Calculated properties

Σ5(310) grain boundary in Mo with O in hole 3 and O for its roomy atom and O for its tight atom; DFT-r2SCAN; GB expansion e_GB 1.63 Å; GB resistance-area product (RA) 2.031 fΩ m²
Σ11(113) copper boundary with its compressed lattice site occupied by S solute; DFT-r2SCAN; segregation energy normalised per defect -0.25 eV; GB expansion e_GB 1.66 Å
O on Pd(111) exposed to 100 L O2 at 300 K; kinetic Monte Carlo on r²SCAN (VASP); oxygen surface coverage 0.21 ML
Σ5(210) GB (form II) in Cu with C_i in void 2 and O_Cu at the large-volume site; r²SCAN (our DFT code, on a learned potential's structure, mesh ang: 45); segregation energy normalised per defect -0.87 eV; E_GB 0.12 J m-2
boron dopant replacing germanium at site 3 of atomic plane 3 (coordinated by 2 Ge and 2 Si) at the interface between Si0.5Ge0.5 and amorphous Ti0.50(Si,Ge)0.50, sample 1; HSE06 (VASP, unrelaxed); energy change on segregation from the bulk -0.52 eV; ΔΦ_Bn 0.745 eV
Si⁰–Si²⁺–O pathway for silicon migration (entry 3, Si–Si distance of 2.40 Å and Si–O–Si angle of 126°) in model A of the interface between (001) silicon and SiO2 at +3.2% strain; r²SCAN (CP2K, relaxed); energy change ΔE of the diffusion jump 0.06 eV
P for Si in plane 3 (site 1, with 3 Ge and 1 Si as neighbours) at a contact of amorphous Ti0.50(Si,Ge)0.50 on Si0.5Ge0.5, sample 7; r²SCAN (VASP, relaxed); energy change on segregation from the bulk -0.55 eV; ΔΦ_Bn -0.870 eV; change in volume relative to the undoped structure -0.101 Å³
Σ = 5 (310) CSL boundary of Cu in its second atomic arrangement with C inserted in cavity no. 2; r²SCAN (our DFT code, on a learned potential's structure, cutoff ev: 600, mesh ang: 56); segregation energy normalised per defect -0.2 eV
oxygen on a monolayer of Ag on Au on Ag(111) at +2.5% strain; the mean of r²SCAN and BEEF-vdW; adsorption energy E_ads of O at 1/4 monolayer -0.57 eV; energy of surface–subsurface layer interchange in the presence of chemisorbed O 0.10 eV atom⁻¹
oxygen on Pd_ML/Ru(0001) exposed to 1 L O2 at 450 K; kinetic Monte Carlo on BEEF-vdW (VASP); oxygen surface coverage 0.00 ML
a Σ5(210) grain boundary in Co with S in hole 1; r²SCAN (our DFT code, cutoff ev: 600, lead ang: 30, mesh ang: 32, transmission mesh ang: 130); GB resistance-area product (RA) 1.324 fΩ m²
Ru (20-21) GB with S segregated to interstitial site 1 and O to interstitial site 3; LDA (CP2K, on a learned potential's structure); GB resistance-area product (RA) 0.886 fΩ m²
wide sample 3 of the a-Ti0.50(Si,Ge)0.50/Si0.5Ge0.5 interface with the Ge atom at film site 17 replaced by Al (coordination shell of 5 Ti, 1 Ge and 3 Si); DFT-r2SCAN; change in volume relative to the undoped structure 0.862 Å³; residual energy (dopant removed) 0.00091 eV; abs(ΔV) remaining after removal of the dopant 0.11 Å³
(10-13) GB in ruthenium missing its loosely packed atom; PET-MAD (a learned potential); segregation energy normalised per defect 0.342 eV; E_GB 2.49 J m-2; GB expansion e_GB 0.670 Å
chemisorbed oxygen on Pt(111) with +2.4% lattice strain; r²SCAN (VASP, free layers: 3, k points: 12, layers: 6); adsorption energy E_ads of O at 1/4 monolayer -1.45 eV
(10-14) grain boundary in ruthenium with oxygen occupying interstitial position 1; r²SCAN (VASP, on a learned potential's structure, cutoff ev: 450, mesh ang: 32, semicore: True); segregation energy normalised per defect -2.53 eV